First-principles data

1. an O vacancy with added F near the interface of amorphous HfO2 on amorphous In3GaZn2O8, 2.9 Å into the amorphous In3GaZn2O8 from interface 1: DFT-r2SCAN (remark: one site in one model; includes a wider rearrangement of the stack; a lower structure may be missing; not checked against measurements) passivation reaction energy referenced to F$_2$ molecules, with the Fermi level at mid-gap of amorphous In$_3$GaZn$_2$O$_8$ (negative = exothermic) -3.39 eV, passivation reaction energy with HF as source and 1/2 H$_2$ as by-product, E$_F$ at mid-gap of amorphous In$_3$GaZn$_2$O$_8$ (negative if exothermic) -0.57 eV
2. complex of added fluorine and a trivalent carbon center (back-bonded to three Si) near the interface in structural model 3 of SiO$_2$-covered polar-face 4H-SiC, interface 2 (SiO$_2$ on the carbon face, (000-1), of 4H-SiC), 0.9 Å into the 4H-SiC: DFT-HSE06 (remark: one site in one model; the site was built around H, so may be tight; a lower structure may be missing; not checked against measurements) defect passivation energy (products minus reactants) for a molecular F$_2$ reservoir, with E$_F$ midway between the VBM and CBM of 4H-SiC -3.25 eV, passivation reaction energy (negative if exothermic) from HF, releasing 1/2 H2 (Fermi level at mid-gap of 4H-SiC) -0.35 eV